{"compound": "Si(100)-(2×1), with one Cl on each dimer atom", "system": "one impact of a neutral 75 eV Ar atom, incident along the normal, aimed at a point 0.1 Å from the middle of the widest gap between the top atoms, on a line that passes 1.90 Å from Si 1.2 Å below the top and 0.15 Å from Si 2.5 Å below the top, slab at 0 K, depths below the host's highest atom, negative above it", "method": "r²SCAN molecular dynamics", "remark": "one trajectory, not a mean", "r(projectile–nearest atom) at t = 21.3 fs [Å]": 2.72, "r(projectile–nearest atom) at t = 24.7 fs [Å]": 2.32, "r(projectile–nearest atom) at t = 33.9 fs [Å]": 1.27, "r(projectile–nearest atom) at t = 44.3 fs [Å]": 2.39, "r(projectile–nearest atom) at t = 187.4 fs [Å]": 2.71, "r(projectile–nearest atom) at t = 355.4 fs [Å]": 3.06}
{"compound": "clean (110)-oriented tungsten surface", "system": "one impact of a neutral 50 eV Ar atom, 75° off-normal incidence, aimed along a line 1.83 Å from one top-layer W atom and 1.43 Å from another, substrate temperature 0 K, depths relative to the highest substrate atom, negative above it", "method": "r²SCAN molecular dynamics", "remark": "one trajectory, not a mean", "r(projectile–nearest atom) at t = 25.9 fs [Å]": 3.25, "r(projectile–nearest atom) at t = 30.1 fs [Å]": 3.19, "r(projectile–nearest atom) at t = 63.9 fs [Å]": 2.18, "r(projectile–nearest atom) at t = 78.6 fs [Å]": 2.03, "r(projectile–nearest atom) at t = 89.9 fs [Å]": 2.52, "r(projectile–nearest atom) at t = 119.6 fs [Å]": 3.03}
{"compound": "initially bare TiN(100), after adding 8.4 Cl per nm²", "system": "one impact of a neutral 25 eV Ar atom, perpendicular impact on a slab at 0 K, lateral offsets of 1.36 Å from Cl lying 2.2 Å above the uppermost host atom and 1.01 Å from N lying 0.3 Å below it, depth positive below that atom", "method": "r²SCAN molecular dynamics", "remark": "one trajectory, not a mean", "r(projectile–nearest atom) at t = 41 fs [Å]": 2.26, "r(projectile–nearest atom) at t = 50.6 fs [Å]": 1.95, "r(projectile–nearest atom) at t = 56.1 fs [Å]": 1.79, "r(projectile–nearest atom) at t = 67.5 fs [Å]": 2.14, "r(projectile–nearest atom) at t = 114.2 fs [Å]": 2.76, "r(projectile–nearest atom) at t = 153.5 fs [Å]": 3.38}